Calculated properties

bilayer of PtSSe (S-Pt-Se from the bottom) on H-MoTe2 midway between AbA BaC and AbA CbA stacking, sites lettered from the bottom, anions in capitals, strained to a common lattice by optB86b-vdW (remark: not checked against measurements; sensitive to the choice of valence shells) -> total energy relative to the AbA BaC configuration 23.24 meV per unit cell, vertical separation between the closest atomic planes of neighboring layers 3.215 Å
bilayer van der Waals heterostructure of HfS2 on H-MoTe2 in the antiparallel AbA AcB configuration, sites lettered from the bottom, anions in capitals, strained to a common lattice by optB86b-vdW (remark: not checked against measurements; rough, as the gap is nearly or fully closed; sensitive to the choice of valence shells) -> total energy relative to the AbA BaC configuration 66.87 meV per unit cell, vertical separation between the closest atomic planes of neighboring layers 3.769 Å